PtPb$_2$ [I4/mcm]; derived from the RPA on formation and cohesion (on PBEsol's orbitals); RPA-calculated compound formation energy ΔE$_f$ per Pb: -0.28 eV